| formula | case | functional | remark | E_vac − E_VBM [eV] |
|---|---|---|---|---|
| Bi2SeTe2 | sheet | optB88-vdW | doubtful | 6.14 |
| MoTe2 | sheet | GGA-PBE | - | 4.89 |
| ZrHfSe₄ | two-dimensional crystal | HSE06@PBE | - | 5.89 |
| GaSe | two-dimensional crystal, uniaxial ε = +0.5% along the shortest lattice translation | r2SCAN meta-GGA | - | 6.04 |
| SnSb₂S₂Te₂ | two-dimensional crystal, both in-plane lattice constants changed by +4% | revPBE | doubtful | 5.19 |
| PtHfSe₂Te₂ | two-dimensional crystal, both in-plane lattice constants changed by +1.5% | DFT-LDA | doubtful | 5.09 |
| MoWSe₄ | two-dimensional crystal, +3.6% in-plane uniaxial strain perpendicular to the shortest lattice vector | HSE06 hybrid DFT | - | 5.66 |
| WMoO4 | sheet | GGA-PBE | - | 6.51 |
| CdZn₃Br₈ | two-dimensional crystal | DFT-LDA | - | 7.24 |
| Zn₂PI | two-dimensional crystal | PBEsol+D3(BJ) | doubtful | 3.67 |
| GaP | two-dimensional crystal | DFT-LDA | - | 5.54 |
| Mo₂S₃Se | two-dimensional crystal, both in-plane lattice constants changed by +2.4% | r2SCAN meta-GGA | doubtful | 5.99 |
| NbBiS₂Se₂ | two-dimensional crystal, both in-plane lattice constants changed by +3% | GGA-PBE | doubtful | 5.92 |
| TiSeTe | two-dimensional crystal | r2SCAN meta-GGA | doubtful | 5.37 |
| MoWS₄ | two-dimensional crystal | GGA-PBE | - | 5.81 |
| AsSbSTe₂ | two-dimensional crystal | AM05 | doubtful | 5.69 |